First-principles data

Compound	Space group	System	Theory	Remark	Strain component in the direction normal to (100) [%]
tetragonal BNi2	I4/mcm	(100) biaxial strain, ε = -1%	PBE	doubtful	0.969